[PBEsol+D3(BJ)] orthorhombic RbKMg2BiSb [No. 44] (remark: doubtful: it includes the strain energy of another functional's geometry): excess enthalpy over a mechanical mixture of P4mm RbKMg2Bi2 and P4mm RbKMg2Sb2 = 1.262 meV/atom